Simulation summary

amorphous In-Ga oxide (In:Ga = 1:1), O atom (bonded to 2 In and 1 Ga; 3.31 Å from the defect) at an O vacancy (charge 0; the missing O was bonded to 1 In and 2 Ga; nearest metals Ga at 1.4 Å, In at 1.9 Å, Ga at 2.2 Å, In at 3.6 Å and Ga at 3.7 Å); HSE06 on r2SCAN geometries (remark: such values missed their lab check; a learned potential made the glass); C_Q(¹⁷O): 5.42 MHz
SiCl4* on C6H6-precovered Si-terminated t-MoSi2(112) (1.8 C6H6 per nm²), simulation cell of 1.65 nm² in the surface plane; RPBE//rev-vdW-DF2 (remark: the same calculation in rev-vdW-DF2 missed its lab check on clean surfaces); E_ads (negative if bound): 0.28 eV
bare p(2×2)-reconstructed Si0.5Ge0.5(100) surface with buckled dimers, recoil ejection of Ge from the surface, outward normal impulse on the germanium atom, bound to the surface via 3 silicon neighbors and recessed 0.05 Å from the highest atom, 1.22 nm² simulation cell at 0 K; r2SCAN molecular dynamics (remark: not checked against measurements; a weaker kick sends it skimming sideways, and might free it in the end; from the kinematics of one elastic head-on hit from behind, so not a sputtering threshold); lowest helium-ion bombardment energy capable of producing the threshold recoil: 40.5 eV; lowest neon-ion bombardment energy capable of producing the threshold recoil: 11.8 eV; lowest argon-ion bombardment energy capable of producing the threshold recoil: 8.76 eV; lowest krypton-ion bombardment energy capable of producing the threshold recoil: 8.06 eV; lowest xenon-ion bombardment energy capable of producing the threshold recoil: 8.75 eV; minimum electron kinetic energy needed to reach the recoil threshold: 219 keV
α-cristobalite SiO2(101) with 4.9 single silanols per nm², reaction O-SnMe3* + H2O → O-SnMe2(OH)* + CH4 (co-reactant's ligand exchange; following O-H* + SnMe4 → O-SnMe3* + CH4; the grafted Sn is bonded to one O of the surface), 1.63 nm² cell; transition-state theory on HSE06-D3(BJ)//r2SCAN+rVV10 with a ωB97M-V cluster correction (remark: r2SCAN+rVV10 missed its lab check on barriers); log10 of the barrier-crossing rate in s⁻¹ per vacant site from the gas phase at 100 °C and 1 Torr: -11.0; log10 of the barrier-crossing rate in s⁻¹ per vacant site from the gas phase at 200 °C and 1 Torr: -8.2; log10 of the barrier-crossing rate in s⁻¹ per vacant site from the gas phase at 300 °C and 1 Torr: -6.4; log10 of the barrier-crossing rate in s⁻¹ per vacant site from the gas phase at 400 °C and 1 Torr: -5.1; log10 of the first-order rate constant in s⁻¹ for barrier crossing from the adsorbed state at 100 °C: -8.5; log10 of the first-order rate constant in s⁻¹ for barrier crossing from the adsorbed state at 200 °C: -3.9
Ca at the Cu(111)/β-Si3N4(0001) coincidence interface, solute replacing Cu, d = 0.2 Å from the interface plane, solute density 1/0.50 nm⁻², coincidence cell 9:1, twist 0°, ε(Si3N4) = -0.3%, -0.3%; r²SCAN (remark: not checked against measurements; an idealized interface, with no sites tried inside the Si3N4; the solute relaxes over 1 Å off that site); segregation energy relative to a substitutional site in bulk Cu (negative = favorable segregation): -1.55 eV
reaction AlCl3* → AlCl2* + Cl* on Al-terminated θ-CuAl2(001) precovered with 2.2 acac per nm², 1.83 nm² cell, acac: acetylacetonate; harmonic transition-state theory on rev-vdW-DF2 (remark: this method missed its lab check on clean surfaces' barriers; the surface itself rearranges; the layer rearranges into a lower form than its reference; the saddle has no imaginary mode on a rigid slab; counts from the reactant's rearranged layer; the top may be too high, as its layer is in a higher form than the reactant's; may be too fast, as any rise to the separated fragments isn't counted); log10 k_fwd (s⁻¹) at 200 °C: 7.5; log10 k_fwd (s⁻¹) at 300 °C: 8.3; log10 k_fwd (s⁻¹) at 400 °C: 8.8
GaAs (space group F-43m), nickel interstitial at the Ga-core 90-degree Shockley partial, Burgers vector 1/6⟨112⟩, line along ⟨110⟩, glide plane (111), core structure: glide set, with the double-period reconstruction, one defect per 16.0 Å of line; r²SCAN; nearest-neighbour distance of Ni in the bulk, charge state 0: 2.39 Å; Löwdin partial charge of Ni in the bulk for the 0 charge state: 0.48 e; relaxation volume in the bulk, charge state 0: 7.4 Å3
the reaction Ru(C6H6)* + O* → Ru(cyclo[CCHCHCHCHCH])* + OH* on Ru(0001); harmonic transition-state theory on rev-vdW-DF2 (remark: this method missed its lab check on barriers; an adsorbate's ring lies on the surface, and has nearly left its metal); log10 of the site-normalized backward rate constant in s⁻¹ at unit coverages, 300 °C: 2.4
NiSi2(110)/Pca2_1-HfO2(001)/NiSi2(110) heterostructure under short-circuit boundary conditions, 8 cation planes thick, fluorite-type NiSi2 strained to fit the film, abrupt single-domain model, polarization counted from cubic fluorite, polarized from bottom to top, with one O moved from the film's outermost layer into the electrode at the bottom interface, one per 79 Å², neutral cell; PBEsol with a finer k-mesh on r2SCAN+rVV10 geometries (remark: the same calculation in r2SCAN+rVV10 missed its lab check); net energy of relocating that O atom into the electrode: 2.57 eV
a rearranged form of bare β-Ga2O3(010), after adsorbing 7.3 HBr per nm², 1.37 nm² cell; HSE06//r2SCAN+rVV10 (remark: a rebuilt layer, which a real surface needn't reach); E_vac(modified) − E_vac(unmodified), each relative to the potential deep in the slab: -0.01 eV
Zn on In's site beside a vacancy of Se in free-standing monolayer InSe; HSE06 (remark: such sites, shapes and spins missed their lab check); net spin magnetic moment (q = -1): 0.0 Bohr magnetons; nearest-neighbour Zn–Se distance in charge state -1: 2.45 Å; Bader charge of Zn for the defect in charge state -1: 0.50 e
bare Mo(110), N atom (in C3H11AlN; bonded to 3 C and Al) of reacted AlH3(NMe3) (split into C3H11AlN (on Mo) and H (on Mo)), coverage 0.89 per nm²; r2SCAN ΔSCF on r2SCAN+rVV10 geometries (remark: not checked against measurements; other products may be lower); initial-state part of the N 1s shift (relative to N bonded to 3 C and Al in gaseous AlH3(NMe3), after adding the adsorbate-free surface's work function): 1.95 eV